| Formula | Symmetry | Theory | Result |
|---|---|---|---|
| VO2 | Imm2 | r²SCAN+U | mean Bader basin volume (V) 7.1 Å³; mean Bader basin volume (O) 13.0 Å³ |
| cesium silver antimony iodide double perovskite | - | r²SCAN+rVV10 | volume 42.2 Å³ per atom |
| La3In3AlGe2 | P-62m, hexagonal | r²SCAN | unscreened plasma energy of free electrons 1.97 eV; least unscreened plasma energy over polarisations 1.84 eV; lowest plasmon 13.09 eV; sunlight absorbed by an opaque piece 39 %; daylight through a 10 nm film 17 %; width of hyperbolic range 0.00 eV |
| LaY2Sb3 | P-3m1, trigonal | r²SCAN+rVV10 | unscreened plasma energy of free electrons 1.84 eV; lowest plasmon 14.40 eV; sunlight absorbed by an opaque piece 60 %; daylight through a 10 nm film 36 %; width of hyperbolic range 0.00 eV; mean interband ε2 from 800 to 2500 nm 9.4 |
| RuRhZnSb | F-43m, cubic | r²SCAN | interband ε2 (3 eV) 14; interband ε2 (5 eV) 5.7 |
| zinc blende beryllium selenide | - | r²SCAN | mean electron effective mass 0.36 electron masses |
| h-thulium orthoferrite | - | r²SCAN+U | electron mass (in the ab plane) 4.4 m_e |
| ordered Hf0.5Zr0.5Si | Pmn2_1, orthorhombic | r²SCAN | mean Bader basin volume (Hf) 14.8 Å³; mean Bader basin volume (Zr) 14.8 Å³; mean Bader basin volume (Si) 19.8 Å³ |
| C10H7ClN2O2 | P2_1, monoclinic | r²SCAN+rVV10 | hole mass (along b) 3.0 m_e; hole mass (at 2° from c) 23 m_e |
| orthorhombic yttrium orthoaluminate | - | r²SCAN | electrons per atom (filled shells, Y 4d) 1.2; band centre from the valence band top (filled shells, Y 4d) -2.55 eV; electrons per atom (filled shells, Al 3p) 0.7; band centre from the valence band top (filled shells, Al 3p) -3.68 eV; electrons per atom (filled shells, O 2p) 5.1; band centre from the valence band top (filled shells, O 2p) -2.05 eV |
| V5Fe4Co | P4/mmm, tetragonal | r²SCAN | site moments (Co) -1.42 μB |
| C16H20MnN8O6 | P-1, triclinic | r²SCAN+rVV10 | energy above hull 247 meV/atom; cohesive energy 4.77 eV/atom; density 1.70 g/cm³ |
| MgRuZn | Imma, orthorhombic | r²SCAN | states at the Fermi level 0.43 per eV per atom |
| RbNaSiS3 | P-1, triclinic | r²SCAN+rVV10 | mean Bader basin volume (Rb) 27.8 Å³; mean Bader basin volume (Na) 10.1 Å³; mean Bader basin volume (Si) 5.9 Å³; mean Bader basin volume (S) 36.5 Å³ |
| ordered Hg0.75Zn0.25S | P-43m, cubic | r²SCAN+rVV10 | distance to the next valence band 0.00 eV |
| MgPd3Au | C2/c, monoclinic | r²SCAN | resistivity times mean free path along worst axis 22.9 ×10⁻¹⁶ Ω m² |
| Fe2Co3Zn | Cmmm, orthorhombic | r²SCAN | magnetisation 1.81 T; spin polarisation at Fermi level -29 % |
| CsKMnCl4 | P21/m | r²SCAN+U+rVV10 | quadrupole coupling size (K) 2.02 MHz; highest NQR line (K) 1.09 MHz; field gradient Vzz (Mn) -1.39 ×10²¹ V/m²; field gradient's asymmetry (Mn) 0.83; quadrupole coupling size (Mn) 11.1 MHz; highest NQR line (Mn) 3.01 MHz |
| Y2PtSn2 | C2/m, monoclinic | r²SCAN | calculated band gap with spin-orbit coupling 0.00 eV |
| Ti6NbSn | Amm2, orthorhombic | r²SCAN | states at Fermi level with spin-orbit coupling 0.81 per eV per atom |
| ZrAuZnSn | Pmmm, orthorhombic | r²SCAN | interband ε2 (0.5 eV) 27; interband ε2 (0.75 eV) 24; interband ε2 (1 eV) 22; interband ε2 (1.25 eV) 18; interband ε2 (1.5 eV) 18; interband ε2 (2 eV) 21 |
| Sr2AcPaAs4 | P2/m | r²SCAN+rVV10 | electron density of states mass 0.64 m_e; effective density of conduction states at 300 K 1.3e+19 per cm³; distance to the next conduction band 0.07 eV; hole mass 0.47 m_e; hole density of states mass 0.53 m_e; effective density of valence states at 300 K 9.7e+18 per cm³ |
| TiPd5Sb | P4/mmm, tetragonal | r²SCAN | volume 16.7 Å³ per atom |
| Na2CaCoO4 | I-4, tetragonal | r²SCAN+U | net magnetic moment 0.00 μB per atom |